Simulation summary

Calculations on ordered Mg0.25Hg0.5Zn0.25Te (Pmm2) (-2% [001] uniaxial strain) with optB88-vdW yield a calculated Eg (direct) of 0.366 eV. With HSE06+D3(BJ), we obtain for C4HN5 (P21/c) a calculated electronic band gap of 5.13 eV. Calculations on KYbBr3 (Pm-3m) (+0.75% (111) biaxial strain) with DFT-r2SCAN (remark: 4f levels left out) yield a strain energy per atom of 0.390 meV/atom and a direction-averaged in-plane stress σip (positive for tension) of 0.253 GPa. With HISS, we obtain for ordered Cd0.8Hg0.2S0.2Te0.8 (R3m) a calculated Eg (direct) of 1.046 eV and an orientationally averaged effective hole mass (harmonic average) of 0.218 mₑ. Calculations on PdAg2Sn4 (R-3m) with PET-OMat-S (machine-learned potential) yield a bulk elastic modulus of 56 GPa. Calculations on CaH2 (Fm-3m) (-1% biaxial strain in the (001) plane) with HSE06+BSE yield an exciton binding energy (lowest direct state) of 0.564 eV and a refractive index at λ = 589 nm from the Bethe–Salpeter equation of 2.312. Calculations on ZrIr7 (Fm-3m) (+2% uniaxial strain along [110]) with DFT-PBEsol yield a DOS near EF (about ±0.2 eV) of 0.748 states/eV per atom, a strain energy per atom of 8.973 meV/atom and a uniaxial stress (+ tensile, − compressive) of 9.599 GPa. Calculations on Pb3CdSeTe3 (Cm) with DFT-r2SCAN yield an E_f of -0.52 eV atom⁻¹. With HSE06+D3(BJ), we obtain for Sn2H2Cl4 (P21/c) a calculated electronic band gap of 4.41 eV. Calculations on Ta3Co5 (Cmmm) with DFT-HSE06 yield a DOS near EF (about ±0.2 eV) of 0.342 states/eV per atom. Calculations on RbLiCdSe2 (I-4m2) with SevenNet-0 (machine-learned potential) yield a frequency of the lowest Γ-point optical mode (negative values denote imaginary frequencies) of 34.19 cm-1. With DFT-HSE06, we obtain for Cu2CrSe4 (Aem2) a calculated electronic band gap of 0.00 eV. With HSE06+BSE, we obtain for Ag3SO4F (P-43m) an exciton binding energy (lowest direct state) of 0.796 eV and a refractive index at λ = 589 nm from the Bethe–Salpeter equation of 1.874. With HSE06+D3, we obtain for C10H4N2S2 (P-1) (-1% (010) biaxial strain) a calculated Eg (direct) of 3.010 eV and an orientationally averaged effective hole mass (harmonic average) of 2.050 mₑ. With PET-OMat-S (machine-learned potential), we obtain for Na2AgAuSe2 (P-6m2) a volume per atom of 23.7 Å3/atom. Calculations on ordered Sn0.5Ge2.5C (Pmm2) with GFN1-xTB (tight binding) yield a vt (polycrystal) of 2.689 km s⁻¹ and a Debye temperature ΘD from the average sound velocity of 337.7 K.